Calculated properties

PBEsol gives ZnSe (zinc monoselenide) (F-43m) (stretched along [110], otherwise unconstrained) (remark: the same calculation in r2SCAN missed its lab check) an ideal tensile strength (first peak of the true stress) of 9.58 GPa.
r²SCAN gives a Ga atom (bonded to 4 O; 2.57 Å from the defect) at an O vacancy holding two H (charge 0; as two H on metals; the missing O was bonded to 3 Ga; nearest metals Ga at 1.9 Å, Ga at 2.3 Å, Ga at 2.4 Å, Ga at 2.9 Å and Ga at 3.0 Å) in amorphous In-Ga-O with In:Ga = 1:2 (remark: such values missed their lab check; a learned potential made the glass) a quadrupole coupling C_Q of ⁷¹Ga of -17.5 MHz and a field-gradient asymmetry η of 0.66.
r²SCAN predicts that an O atom (bonded to 1 In and 3 Zn; 3.76 Å from the defect) at an O vacancy holding one H (charge -1; as H on metal; the missing O was bonded to 2 In and 2 Zn; nearest metals Zn at 1.9 Å, In at 1.9 Å, Zn at 2.4 Å, In at 2.6 Å and Zn at 3.0 Å) in amorphous In-Zn-O with In:Zn = 1:2 (remark: such values missed their lab check; a learned potential made the glass; it may ionize in a larger cell; metals trap two of the electrons, and in HSE06 such forms are almost never as stable as charge +1) has a quadrupole coupling C_Q of ¹⁷O of -0.87 MHz and a field-gradient asymmetry η of 0.36.
transition-state theory on rev-vdW-DF2 on r²SCAN+rVV10 geometries predicts that one Si guest atom on free-standing monolayer h-BN containing a four-atom pore (one N site and its three neighbours) whose 6 rim atoms each bear one H (remark: not checked against measurements; the atom probably desorbs more easily than it passes; assumes that the spin changes freely; rough, by a factor of ten or more; no tunnelling) has a log10 of the rate of crossing the barrier through the sheet in s⁻¹ (from where it lands, 25 °C) of -6.2 and a log10 of the rate of crossing the barrier through the sheet in s⁻¹ (from where it lands, 400 °C) of 3.9.
HSE06 on r²SCAN geometries gives a Zn atom (bonded to 4 O; 3.10 Å from the defect) at interstitial H (charge -1; as H on metal; nearest metals Zn at 1.6 Å, Ga at 2.1 Å, Ga at 2.4 Å, Zn at 3.0 Å and Zn at 3.1 Å) in amorphous Ga-Zn oxide (Ga:Zn = 1:1) (remark: such values missed their lab check; a learned potential made the glass; usually not the lowest form at this charge) a quadrupole coupling C_Q of ⁶⁷Zn of 33.0 MHz.
PBEsol + defect scattering theory gives the rearranged defect that began as Cl on Ir's site in Al3Ir (P63/mmc) (remark: not checked against measurements; the lattice has imaginary phonons in one or more functionals; may not be converged with the cell's size; a host atom left its site as it relaxed; may depend on the cell's size) a residual resistivity in the dilute limit (averaged over directions) of 130 μΩ cm per at.%.
RPBE//rev-vdW-DF2 predicts that Ir(acac)3* ⟶ Ir(CH3C(O)CC(CH3)O)(acac)2* + H* over Ir(211) at a precoverage of 4.4 Al nm⁻² (1.82 nm² cell, acac: acetylacetonate) (remark: the reactant is unbound in this method, so this means little) has an activation barrier from the adsorbed reactant of 0.16 eV.
r²SCAN+rVV10 predicts that a free-standing (101) film of 6 cation layers cut from tetragonal (P42/nmc) ZrO2 (indexed on a 3.6 × 3.6 × 5.2 Å cell, 1×2 cell, bare, doped with 2 La for Zr and 1 O vacancy per 91 Å² cell, dopants in the outermost cation layer) (remark: not checked against measurements; the k-mesh can miss a band edge) has an ionisation energy (face near the dopants) of 6.66 eV, an ionisation energy (far face) of 7.33 eV, an electron affinity (face near the dopants) of 2.15 eV, an electron affinity (far face) of 2.82 eV and a calculated band gap (counting any surface states) of 4.51 eV.
r²SCAN gives NiGe (Pnma) (MnP-type structure, axes b < a < c, in tension along [010], other stresses relaxed) a strain energy (at 11.2% tensile strain) of 56.7 meV/atom, a strain energy (at 11.9% tensile strain) of 62.7 meV/atom, a strain energy (at 12.2% tensile strain) of 65.8 meV/atom and a strain energy (at 12.5% tensile strain) of 53.2 meV/atom.
r²SCAN predicts that an O atom (bonded to 1 In and 3 Zn; 3.05 Å from the defect) at interstitial H (charge -1; as H on metal; nearest metals Zn at 1.6 Å, In at 2.0 Å, In at 2.7 Å, Zn at 2.7 Å and Zn at 2.8 Å) in amorphous In-Zn-O with In:Zn = 1:1 (remark: such values missed their lab check; a learned potential made the glass; usually not the lowest form at this charge; includes a lasting rearrangement of the glass) has a quadrupole coupling C_Q of ¹⁷O of -1.75 MHz and a field-gradient asymmetry η of 0.40.
LAK with a full core hole on r²SCAN geometries predicts that an O atom (neighbours Ga at 1.88 Å (which has 5 O), Zn at 1.97 Å (4 O), Zn at 2.01 Å (4 O), Ga at 2.06 Å (5 O)) in amorphous 2:3:1 indium-gallium-zinc oxide (defect-free quenched configuration #5, spectral broadening 1 eV, measured ZnO peak used as the energy calibration standard) (remark: such values missed their lab check; a learned potential made the glass) has an onset of the O K-edge absorption (where the cross-section reaches 0.25 Mb) of 532.70 eV, a centroid of the O K-edge absorption (over 528 to 548 eV) of 539.07 eV, a peak energy of the O K-edge absorption (1st of 4 peaks) of 534.6 eV, a peak energy of the O K-edge absorption (2nd of 4 peaks) of 536.9 eV, a peak energy of the O K-edge absorption (3rd of 4 peaks) of 540.9 eV and a peak energy of the O K-edge absorption (4th of 4 peaks) of 546.1 eV.
RPBE gives missing O atom near the interface of amorphous Y2O3 with amorphous SiO2 (0.7 Å into the amorphous Y2O3 from interface 1, total charge 0, reaction: the O vacancy + H2 → 2 H on its cations) (remark: one path at one site in one model; the H2 is bound to the site; not checked against measurements) an energy of the transition state relative to the neutral site alone and H2 in the gas of 1.18 eV and an energy of the final state relative to the neutral site alone and H2 in the gas of -0.04 eV.
r²SCAN + one-dimensional multiphonon theory with HSE06 coupling predicts that a pair made of a Pt substitutional and a Sb substitutional in Si (elemental silicon) (net magnetization 0 μB (q = +1), 1 μB (q = 0)) (remark: the carrier changes its orbital on the way; from an extrapolated curve; other routes probably dominate; such values missed their lab check badly, and real capture can be far faster) has a direct multiphonon capture cross-section at 300 K (electron capture at charge +1) of 3.9e-17 cm².
r²SCAN gives an extra Rh atom in amorphous CaMgSi2O6 (charge 0, mean over cells) (remark: a learned potential made the glass) a Bader charge of Rh (at the transition state of migration) of -0.02 e, a net spin moment (at the transition state of migration) of 1 μB, a distance from Rh to its nearest atom (at the transition state of migration) of 2.20 Å and a strain energy of the glass (at the transition state of migration) of 1.00 eV.
r²SCAN predicts that Ge on Ru's site in amorphous Ru37Ta37N26 (mean over sites) (remark: not checked against measurements; a learned potential made the glass; some hops end in hardly any well; only 1 site gave a value; sites were chosen for an easy hop of the host's atom) has a barrier to hop into a neighbouring Ru vacancy of 1.32 eV.
r²SCAN gives an O atom (bonded to 2 Ga and 1 Zn; 2.48 Å from the defect) at an O vacancy holding one H (charge -1; as H on metal; the missing O was bonded to 2 Ga and 2 Zn; nearest metals Ga at 1.8 Å, Zn at 2.1 Å, Zn at 2.1 Å, Ga at 2.4 Å and Ga at 3.3 Å) in amorphous Ga-Zn-O with Ga:Zn = 2:1 (remark: not checked against measurements; a learned potential made the glass; metals trap two of the electrons; includes a lasting rearrangement of the glass; without the cell's charged background, about 0.2 eV higher per unit of positive charge; with the core hole its sign may differ) an initial-state O 1s binding-energy shift (relative to its element's mean in the defect-free film) of -0.16 eV and an initial-state O 1s binding-energy shift (relative to the same atom without the defect) of -0.33 eV.
r²SCAN gives an ordered substitutional alloy with Ir occupying 1/16 of the Ru sites in Ru (elemental ruthenium) (P63/mmc) (charge-neutral Ru15Ir cell with P-6m2 symmetry, under [0001] uniaxial tensile stress, remaining stresses zero) (remark: not checked against measurements; earlier instabilities weren't tested; the pure host has one before its peak) an ideal tensile strength (first peak of the true stress) of 44.2 GPa, an engineering tensile strain at the peak stress of 11 % and a change in the ideal tensile strength from the pure host's of -2.9 %.
DD-r²SCAN gives a pair made of Ca on the Hf site and Li at an interstitial site in monoclinic hafnium dioxide (minimum-energy configuration at every charge state) (remark: not checked against measurements) a relaxation volume (charge -1, Fermi level at the valence band top) of 10.3 Å³, a relaxation volume (charge -1, Fermi level at the conduction band bottom) of 9.1 Å³, a slope of the formation energy with tensile biaxial strain in the (001) plane (charge -1, Fermi level at the valence band top) of -180 meV/% and a slope of the formation energy with tensile strain under uniaxial stress along [100] (charge -1, Fermi level at the valence band top) of -129 meV/%.
a mean-field microkinetic model on RPBE//rev-vdW-DF2 (worse than guessing on published processes) predicts that thermal ALD of NiAl on Al-terminated NiAl(100) from Ni(iPr-dad)2, then Al(CH3)3, then H2 (doses: 10 Pa for 2 s then 100 Pa for 10 s then 100 Pa for 10 s, with 5 s purges, iPr-dad: 1,4-diisopropyl-1,4-diazabutadiene) (remark: this model missed its lab check; the model has no sink for the precursor's carbon, so any that stays limits growth; no growth of NiAl, with solid C favoured; that may be false, as this functional puts deposition too far uphill) has a net Al growth per cycle (200 °C) of 0.00 atoms/nm² and a net Ni growth per cycle (200 °C) of 0.00 atoms/nm².
HISS + transition-state theory with r²SCAN prefactors gives vacant O site in amorphous In–Ta oxide (In:Ta = 5:1) (site-averaged) (remark: a learned potential made the glass; not checked against measurements; leaves out hops that are too fast for the theory, which lowers the mean) a log10 of the lowest-barrier hop's rate per second (charge +2, the vacancy moves, at 100 °C) of 2.8, a log10 of the lowest-barrier hop's rate per second (charge +2, the vacancy moves, at 250 °C) of 5.7 and a log10 of the lowest-barrier hop's rate per second (charge +2, the vacancy moves, at 400 °C) of 6.6.
BEEF-vdW on rev-vdW-DF2 geometries gives an ordered monolayer of the phosphonic acid C12H27O3P (R-PO(OH)2 → RPO3* + H2, R = dodecyl) on clean Ag(111) (Γ = 4.63 molecules nm⁻², 1/cell) (remark: not checked against measurements) a reaction energy per molecule (from the uncoated surface and the gas, negative if favourable) of 0.11 eV and a work function of the uncoated surface of 4.65 eV.
r²SCAN ΔSCF on r²SCAN+rVV10 geometries gives an F atom (bonded to Zn of the surface) of reacted NF3 (split into FN (on O) and 2 × F (on Zn)) on wurtzite (B4) ZnO with a bare (10-10) surface (areal coverage of 0.75 per square nanometer) (remark: not checked against measurements; other products may be lower; less sure, as electrons probably drifted into a level that the hole pulls down) a core-level F 1s binding-energy shift (relative to F bonded to N in gaseous NF3) of -6.72 eV and a final-state (screening) part of the F 1s shift (relative to F bonded to N in gaseous NF3) of -2.37 eV.
RPBE gives PtAl2 (Fm-3m) (fluorite-type structure, under a constant hydrostatic pressure of 8 GPa, in tension along [100], other stresses relaxed, stress and strain counted from the hydrostatic state) (remark: past the first instability in r2SCAN) a true tensile stress (at 10% tensile strain) of 7.16 GPa, a true tensile stress (at 12.5% tensile strain) of 8.62 GPa, a true tensile stress (at 15% tensile strain) of 10.5 GPa, a true tensile stress (at 17.5% tensile strain) of 12.3 GPa, a true tensile stress (at 20% tensile strain) of 14.6 GPa and a true tensile stress (at 22.5% tensile strain) of 17.0 GPa.
r²SCAN+rVV10 gives the reaction ZrBr* + F* + HBr(g) → ZrBr2* + HF(g) at a top Zr atom (originally bonded to 6 F; already out on the surface, 6.4 Å from its lattice site) on fluorinated m-ZrO2(-111) with 18.0 F/nm² (reconstructed surface, 1.33 nm² cell) (remark: not checked against measurements; the surface has many rebuilt forms, and lower ones may exist; the surface is metastable, as it has a lower form) a reaction energy of the ligand's uptake of 0.24 eV.
rev-vdW-DF2 predicts that a bilayer of ZrSSe (Se-Zr-S from the bottom) on ZrSSe (S-Zr-Se from the bottom) midway between AbC AbC and AbC BcA stacking (sites lettered from the bottom, anions in capitals) (remark: not checked against measurements; sensitive to the choice of valence shells) has an energy relative to AbC AbC stacking of 34.10 meV per unit cell and an interlayer spacing between the facing atomic planes of 3.162 Å.
optB86b-vdW on r²SCAN geometries gives Zr diffusion via vacancies in Ni2Al3 (P-3m1) (substitutional on the Al site, paired with V_Al) (remark: the same calculation in r2SCAN missed its lab check; an upper bound) an activation energy of diffusion at a fixed vacancy concentration of 0.42 eV.
harmonic transition-state theory on RPBE//rev-vdW-DF2 gives the reaction CH3CH2I* → C2H5* + I* on Rh(111) precovered with 1.3 hfac per nm² (1.57 nm² cell, hfac: hexafluoroacetylacetonate) (remark: further bonds break past the saddle) a log10 of the forward rate constant in s⁻¹ (200 °C) of 10.8, a log10 of the forward rate constant in s⁻¹ (300 °C) of 11.2, a log10 of the forward rate constant in s⁻¹ (400 °C) of 11.4 and a log10 of the backward rate constant in s⁻¹ (300 °C, per site at unit coverages) of 2.5.
PBEsol gives randomly placed Co atoms on Si sites in Co2Si (Pnma) (6.2 per 100 lattice sites, or 19% of the Si sites, begun with parallel moments) a typical distance from Si to the nearest Si of 3.00 Å, a typical distance from Si to the nearest Co of 2.27 Å and a typical distance from Co to the nearest Co of 2.35 Å.
r²SCAN gives W on the La site in cubic lanthanum(III) oxide (at the 24d position, 6 × O at ⟨d⟩ = 2.45 Å) a distance from the W atom to its nearest neighbour, O (charge 0) of 1.90 Å, a displacement of the W atom from the lattice site (charge 0) of 0.81 Å, a distance from the W atom to its nearest neighbour, O (charge -1) of 1.95 Å and a displacement of the W atom from the lattice site (charge -1) of 0.91 Å.
r²SCAN+rVV10 with HSE06 band edges predicts that Li at an interstitial site in monoclinic arsenic(III) selenide (P21/c) (μ_i = μ_i(pure element) for every species) (remark: a lower state may be missing; not checked against measurements) has a formation energy with Fermi level in mid gap of -1.68 eV and a most stable charge with Fermi level in mid gap of 1 e.
transition-state theory on rev-vdW-DF2//r²SCAN+rVV10 predicts that the reaction O-GaEt(OH)* + H2O → O-Ga(OH)2* + C2H6 (co-reactant's ligand exchange; following O-H* + GaEt3 → O-GaEt2* + C2H6 and then O-GaEt2* + H2O → O-GaEt(OH)* + C2H6; the grafted Ga is bonded to one O and one OH of the surface) on SiO2(101) (α-cristobalite, 4.9 single silanols/nm²) (calculated in a cell of 1.63 square nanometers) (remark: r2SCAN+rVV10 missed its lab check on barriers; a higher saddle may lie on the way) has a log10 of the rate of crossing the barrier in s⁻¹ (from the gas at 1 Torr, per free site, 200 °C) of -6.8, a log10 of the rate of crossing the barrier in s⁻¹ (from the gas at 1 Torr, per free site, 300 °C) of -5.2, a log10 of the rate of crossing the barrier in s⁻¹ (from the gas at 1 Torr, per free site, 400 °C) of -4.0, a log10 of the rate constant of crossing the barrier in s⁻¹ (from the adsorbed state, 100 °C) of -9.2, a log10 of the rate constant of crossing the barrier in s⁻¹ (from the adsorbed state, 200 °C) of -4.4 and a log10 of the rate constant of crossing the barrier in s⁻¹ (from the adsorbed state, 300 °C) of -1.2.
r²SCAN+rVV10 with HSE06 band edges gives Ni at an interstitial site in rhombohedral antimony tritelluride (R-3m) (under the most favourable growth conditions for the dopant, Δμ_Ni = -0.5 eV relative to the elemental phase) (remark: an unsure finite-size correction; a lower state may be missing; not checked against measurements) a formation energy with Fermi level at valence band top (charge +1) of 1.39 eV, a formation energy with Fermi level at valence band top (charge 0) of 1.25 eV and a formation energy with Fermi level in mid gap of 1.25 eV.